We ran PBEsol+SOC on Ti2CuPd5 [No. 139] ((001) plane strained biaxially by -3.6%) and found that its magnetic moment is 0.1 μB per atom.

When MnNiO2 [No. 65] (in the unit cell of MgNiO2) is calculated with optB88-vdW, the magnetic moment is 1.1 μB per atom.

Experimentally, Fe3O4 (magnetite, Fd-3m) at ambient pressure has a saturation moment per atom of 0.586 μB (0 K). We ran DFT (r2SCAN) on magnetite (iron(II,III) oxide) (external pressure of 20 GPa) (remark: doubtful: the run may have ended in a false, metastable or unconverged electronic or spin state) and found that its magnetic moment is 2.0 μB per atom.

When CaFeOSe [No. 4] is calculated with BLYP+U, the magnetic moment is 0.0 μB per atom.